crystal  symmetry  theory  volume [Å³/atom]
Cs2RuO3  P-62c  DFT (r2SCAN)  27.5
Ti2OsCu3Al2  Pn-3m  DFT (PBE)  14.0
Cs2Ag2GeTe4  Ibam  r2SCAN+rVV10  34.9
infinite-layer BaFeO2  -  DFT (r2SCAN)  15.6